Calculated properties

(11-20) PbAs2O6 surface (space group P-31m), 7.5 Å slab by DFT (PBEsol) -> CBM depth below vacuum 4.42 eV
(100) InAlP2 surface (space group P-4m2), 6.0 Å slab by DFT (LDA) -> CBM depth below vacuum 5.06 eV
Pb3BrCl5, 2D sheet by hybrid DFT (HSE06) -> CBM depth below vacuum 3.98 eV
(100) YTaO4 surface (space group P2_1), 15.3 Å slab by DFT (PBE) -> CBM depth below vacuum 3.90 eV
(100) Sc3In2AlN6 surface (space group C2/m), 6.8 Å slab by DFT (PBE) -> CBM depth below vacuum 2.44 eV
(001) rutile MgF2 surface, 10.7 Å slab by rVV10 -> CBM depth below vacuum 2.14 eV
Hf4S3Se5, 2D sheet by DFT (r2SCAN) -> CBM depth below vacuum 5.00 eV
(100) Sr2HfSnO6 surface (space group I4/m), 11.4 Å slab by DFT (PBEsol) -> CBM depth below vacuum 3.39 eV
(001) BiGaO3 surface (space group C2/m), 13.8 Å slab by HSE06@PBE -> CBM depth below vacuum 2.91 eV
(100) In2AlAs2Sb surface (space group Imm2), 6.5 Å slab by HSE06+D3(BJ) -> CBM depth below vacuum 4.37 eV
lonsdaleite (C) (space group P63/mmc), (0001) surface, 12.5 Å film, hydrogen-capped by DFT (r2SCAN) -> CBM depth below vacuum 0.43 eV
(100) Ga3As2Bi surface (space group I-4m2), 4.2 Å slab by DFT (PBE) -> CBM depth below vacuum 3.82 eV